Simulation summary

| crystal | symmetry | theory | result |
|---|---|---|---|
| YPSe2S2 | P-1, triclinic | r2SCAN+rVV10 | C11 71.1 GPa; C12 10.7 GPa; C13 13.1 GPa; C22 62.1 GPa; C23 10.8 GPa; C33 22.8 GPa |
| Sc7Rh2S2 (scandium rhodium sulfide) | Imm2, orthorhombic | r²SCAN | C11 148 GPa; C12 75.7 GPa; C13 67.9 GPa; C22 162 GPa; C23 61.9 GPa; C33 124 GPa |
| braggite PdPt3S4 | - | r²SCAN | C11 229 GPa; C12 117 GPa; C13 113 GPa; C33 256 GPa; C44 41.0 GPa; C66 56.7 GPa |
| La3Pd4Ge2 (lanthanum palladium germanide) | C2/m, monoclinic | r²SCAN | C44 17.3 GPa; C55 30.5 GPa; C66 11.3 GPa; C15 -12.3 GPa; C25 -22.9 GPa; C35 -9.1 GPa |
| Ba3CrN4 (barium chromium nitride) | Pnma, orthorhombic | r²SCAN | C44 22.9 GPa; C55 33.3 GPa; C66 33.8 GPa |
| ZnFeSn2O6 (zinc iron tin oxide) | P1, triclinic | r2SCAN+U | C45 -7.8 GPa; C46 -6.6 GPa; C56 -11.2 GPa |
| CaCu3Sn4O12 (calcium copper tin oxide) | Im-3, cubic | r²SCAN | C11 353 GPa; C12 125 GPa; C44 85.0 GPa |
| CrGeVO6 | P42nm, tetragonal | r2SCAN+U | C11 293 GPa; C12 202 GPa; C13 151 GPa; C33 511 GPa; C44 109 GPa; C66 236 GPa |